When rhombohedral nickel oxide (NiO) (R$\bar{3}$m) (under uniaxial strain of +1.2% in the [0001] direction) is calculated with revPBE, the magnetization M is 0.00 μB per atom.
We ran rev-vdW-DF2 on Mn3Ni3AsP2 (P-6) and found that its magnetization M is 0.75 μB per atom.
When monoclinic GdNiGeSi$_{2}$ (P2/m) is calculated with PBE+U, the magnetization M is 0.00 μB per atom.
When orthorhombic IrMn (Cmmm) is calculated with r²SCAN (remark: not the ground state), the magnetization M is 2.10 μB per atom.
When orthorhombic VTiO$_{4}$ (Cmmm) (in the ZrTiO$_{4}$ lattice) is calculated with GGA-PBEsol, the magnetization M is 0.17 μB per atom.
We ran GGA-PBEsol on monoclinic CoAgCu$_{2}$ (C2/m) and found that its magnetization M is 0.39 μB per atom.
When TaCrN2 (P-3m1) (on the lattice of TaMoN2) is calculated with r²SCAN, the magnetization M is 0.72 μB per atom.
We ran LAK on hexagonal Pt$_{4}$GeV (P$\bar{6}$m2) (+2.4% equibiaxial strain in (0001)) and found that its magnetization M is 0.30 μB per atom.
When orthorhombic Rb$_{2}$KCoPb$_{4}$ (Pmmn) is calculated with GGA-PBE, the magnetization M is 0.18 μB per atom.
We ran GGA-PBEsol on a 2D sheet of CrNiBr$_{6}$ and found that its magnetization M is 0.25 μB per atom.
When hexagonal Y$_{2}$FeIn (P6$_{3}$cm) is calculated with GGA-PBE, the magnetization M is 0.25 μB per atom.
We ran GGA-PBE on tetragonal CrNi$_{3}$Tl$_{2}$Se$_{4}$ (P$\bar{4}$m2) (+1% uniaxial deformation along [001], cell otherwise fixed) and found that its magnetization M is 0.22 μB per atom.
We ran PBE+U on RbNa2NiO3 (Pmmn) and found that its magnetization M is 0.00 μB per atom.
We ran r²SCAN on tetragonal FePd$_{3}$PtNi$_{3}$ (P$\bar{4}$m2) (in the FeCo$_{3}$PtNi$_{3}$ lattice) and found that its magnetization M is 0.78 μB per atom.
When NiCoO2 (R-3m) (on the lattice of PtCoO2) is calculated with GGA-PBEsol, the magnetization M is 0.12 μB per atom.
When orthorhombic vanadium(III) oxychloride (VOCl) (Pmmn) (biaxially strained by +2.25% in the (001) plane, cell otherwise fixed) is calculated with r²SCAN+D3(BJ), the magnetization M is 0.67 μB per atom.
We ran PBE+U on orthorhombic Ca$_{4}$Cr$_{6}$MoO$_{16}$ (Fmm2) and found that its magnetization M is 0.00 μB per atom.
We ran HSE06@PBE on antifluorite potassium hexabromorhenate (-1% equibiaxial strain in (111)) (remark: not the ground state) and found that its magnetization M is 0.33 μB per atom.
We ran DFT-LDA on RhFe (Cmmm) and found that its magnetization M is 1.47 μB per atom. In experiments on RhFe (CsCl-type, Pm-3m), the saturation moment per atom is 1.85 μB (polycrystal, 52.0 at.% Rh; high-temperature ferromagnetic phase, extrapolated to 0 K, magnetization).
When monoclinic VPtTe$_{4}$ (P2/m) (under uniaxial strain of +1.5% in the [001] direction) is calculated with r²SCAN+rVV10, the magnetization M is 0.30 μB per atom.
When monoclinic CrSnO$_{4}$ (P2$_{1}$/c) is calculated with PBE+U, the magnetization M is 0.00 μB per atom.
We ran GGA-PBE on tetragonal Fe$_{2}$Ni (I4/mmm) (-0.8% equibiaxial strain in (001)) and found that its magnetization M is 1.87 μB per atom.
When BaSr2V6O18 (C222) is calculated with r²SCAN, the magnetization M is 0.00 μB per atom.
We ran r²SCAN on MnS (P63/mmc) (at 20 GPa) and found that its magnetization M is 0.00 μB per atom.